O vacancy filled by one H in amorphous In<sub>2</sub>O<sub>3</sub> (150-atom simulation cells), mean across sites by DD-PBE0 (remark: a learned potential made the glass; not checked against measurements; leaves out sites that trap nothing, so probably too deep for the whole film; some of its traps are shallow in r2SCAN, and may ionise in a larger cell) => E<sub>CBM</sub> - E(1+/1-) -1.10 eV, thermodynamic transition level ε(+1/-1) measured downwards from the CBM, after any downhill hop in each charge state -1.24 eV
individual Cr atom on the (100) surface of W by r2SCAN+rVV10 (remark: this method missed its lab check on metal adatoms; the program warned about an electronic state; functionals disagree on its spin; the slab's magnetism may be an artefact) => adatom binding energy relative to the free atom (negative = bound) -3.432 eV